Calculated properties

Within TASK, N on O's site near the interface of amorphous HfO2 on amorphous InGa3Zn2O8 (1.1 Å into the amorphous HfO2 from interface 1, at a site bonded to 3 Hf) (remark: one site in one model; shallow levels aren't counted; includes a wider rearrangement of the stack; a more oxidized form may be more stable) is found to have a stable charge state q at EF = EV (amorphous InGa3Zn2O8) of 5 e and a most stable charge state when EF lies at the CBM of a-InGa3Zn2O8 of -1 e.
Within DFT (r2SCAN), Zn replacing Al near the interface of an amorphous Al2O3 layer on amorphous InGa3Zn2O8 (4-coordinated site (all O) in amorphous Al2O3, 1.3 Å away from interface 2) (remark: one site in one model; shallow levels aren't counted; a charge may be bound only by the small cell) is found to have a stable charge state q at EF = EV (amorphous InGa3Zn2O8) of 0.00 e and a most stable charge state when EF lies at the CBM of a-InGa3Zn2O8 of -1 e.